First-principles data

At the r²SCAN level, IrBH [No. 47] shows an average volume per atom of 10.3 Å^3/atom.